First-principles data

According to r2SCAN+rVV10, Cs2Ag2SrBr6 (space group C2/m, No. 12) has an avg. Bader vol. (Cs) of 41.7 Å^3, an avg. Bader vol. (Ag) of 23.9 Å^3, an avg. Bader vol. (Sr) of 19.2 Å^3 and an avg. Bader vol. (Br) of 41.9 Å^3. At the r2SCAN meta-GGA level, NiAs-type FeSb shows an avg. Bader vol. (Fe) of 12.9 Å^3 and an avg. Bader vol. (Sb) of 24.0 Å^3. According to r2SCAN meta-GGA, Ta2Cr3Ge (space group P63/mmc) has an avg. Bader vol. (Ta) of 15.3 Å^3, an avg. Bader vol. (Cr) of 12.2 Å^3 and an avg. Bader vol. (Ge) of 16.3 Å^3. According to r2SCAN meta-GGA, TaW3 (space group Fm-3m, No. 225) has an avg. Bader vol. (Ta) of 14.0 Å^3 and an avg. Bader vol. (W) of 17.1 Å^3. At the r2SCAN meta-GGA level, YCuSn2 (space group P4/nmm, No. 129) shows an avg. Bader vol. (Y) of 16.4 Å^3, an avg. Bader vol. (Cu) of 16.2 Å^3 and an avg. Bader vol. (Sn) of 28.6 Å^3. At the r2SCAN meta-GGA level, LaNbAsO (space group P4/nmm) shows an avg. Bader vol. (La) of 19.6 Å^3, an avg. Bader vol. (Nb) of 17.8 Å^3, an avg. Bader vol. (As) of 27.9 Å^3 and an avg. Bader vol. (O) of 13.2 Å^3. According to r2SCAN meta-GGA, TlAlV2O8 (space group C2/m, No. 12) has an avg. Bader vol. (Tl) of 15.4 Å^3, an avg. Bader vol. (Al) of 3.2 Å^3, an avg. Bader vol. (V) of 7.6 Å^3 and an avg. Bader vol. (O) of 14.6 Å^3. At the r2SCAN meta-GGA level, Al4(PO4)3(OH)3 (space group C2/c) shows an avg. Bader vol. (Al) of 3.2 Å^3, an avg. Bader vol. (H) of 2.0 Å^3, an avg. Bader vol. (P) of 2.6 Å^3 and an avg. Bader vol. (O) of 14.1 Å^3. According to r2SCAN meta-GGA, TiFeNiZn (space group F-43m) has an avg. Bader vol. (Ti) of 9.6 Å^3, an avg. Bader vol. (Fe) of 13.6 Å^3, an avg. Bader vol. (Ni) of 14.2 Å^3 and an avg. Bader vol. (Zn) of 12.7 Å^3. According to r2SCAN meta-GGA, YMgPt2 (space group P4/mmm, No. 123) has an avg. Bader vol. (Y) of 13.8 Å^3, an avg. Bader vol. (Mg) of 5.5 Å^3 and an avg. Bader vol. (Pt) of 27.3 Å^3. At the r2SCAN meta-GGA level, V3CoNi12 (space group P4/mmm, No. 123) shows an avg. Bader vol. (V) of 9.0 Å^3, an avg. Bader vol. (Co) of 10.6 Å^3 and an avg. Bader vol. (Ni) of 11.3 Å^3. At the r2SCAN+U level, K4Cr2O7 (space group C2, No. 5) shows an avg. Bader vol. (K) of 19.6 Å^3, an avg. Bader vol. (Cr) of 7.9 Å^3 and an avg. Bader vol. (O) of 18.1 Å^3. At the r2SCAN meta-GGA level, BiGaGeO5 (space group C2/c, No. 15) shows an avg. Bader vol. (Bi) of 17.4 Å^3, an avg. Bader vol. (Ga) of 7.0 Å^3, an avg. Bader vol. (Ge) of 7.7 Å^3 and an avg. Bader vol. (O) of 13.1 Å^3. According to r2SCAN meta-GGA, Rb3Na2ScF9 (space group P-3m1, No. 164) has an avg. Bader vol. (Rb) of 24.7 Å^3, an avg. Bader vol. (Na) of 7.5 Å^3, an avg. Bader vol. (Sc) of 7.9 Å^3 and an avg. Bader vol. (F) of 16.0 Å^3. According to r2SCAN meta-GGA, CaMg2In9 (space group P4/mmm) has an avg. Bader vol. (Ca) of 14.6 Å^3, an avg. Bader vol. (Mg) of 8.3 Å^3 and an avg. Bader vol. (In) of 29.6 Å^3. At the r2SCAN meta-GGA level, CaCu5In7 (space group Imm2) shows an avg. Bader vol. (Ca) of 14.4 Å^3, an avg. Bader vol. (Cu) of 15.4 Å^3 and an avg. Bader vol. (In) of 21.8 Å^3. According to r2SCAN meta-GGA, Ta3Sb (space group P4/mmm, No. 123) has an avg. Bader vol. (Ta) of 17.5 Å^3 and an avg. Bader vol. (Sb) of 22.4 Å^3. According to r2SCAN meta-GGA, TbZn2PN4 (space group I-42m) has an avg. Bader vol. (Tb) of 14.3 Å^3, an avg. Bader vol. (Zn) of 10.1 Å^3, an avg. Bader vol. (P) of 3.5 Å^3 and an avg. Bader vol. (N) of 13.0 Å^3. At the r2SCAN meta-GGA level, NiRuS4 (space group P2_1/c, No. 14) shows an avg. Bader vol. (Ni) of 10.4 Å^3, an avg. Bader vol. (Ru) of 13.8 Å^3 and an avg. Bader vol. (S) of 16.6 Å^3. According to r2SCAN meta-GGA, AgB2O4 (space group I-42d, No. 122) has an avg. Bader vol. (Ag) of 17.8 Å^3, an avg. Bader vol. (B) of 1.2 Å^3 and an avg. Bader vol. (O) of 12.0 Å^3. At the r2SCAN+rVV10 level, Na3Ce2USe6 (space group C2/m, No. 12) shows an avg. Bader vol. (Na) of 9.7 Å^3, an avg. Bader vol. (Ce) of 21.2 Å^3, an avg. Bader vol. (U) of 22.4 Å^3 and an avg. Bader vol. (Se) of 38.6 Å^3. According to r2SCAN meta-GGA, LaRh2Sb2 (space group P4/nmm, No. 129) has an avg. Bader vol. (La) of 22.4 Å^3, an avg. Bader vol. (Rh) of 20.9 Å^3 and an avg. Bader vol. (Sb) of 22.3 Å^3. At the r2SCAN meta-GGA level, Heusler LaAu2In (space group Fm-3m) shows an avg. Bader vol. (La) of 20.3 Å^3, an avg. Bader vol. (Au) of 25.8 Å^3 and an avg. Bader vol. (In) of 21.4 Å^3. At the r2SCAN+rVV10 level, Sr2Ag4SnBi3 (space group P-4m2, No. 115) shows an avg. Bader vol. (Sr) of 21.6 Å^3, an avg. Bader vol. (Ag) of 24.3 Å^3, an avg. Bader vol. (Sn) of 29.3 Å^3 and an avg. Bader vol. (Bi) of 33.7 Å^3.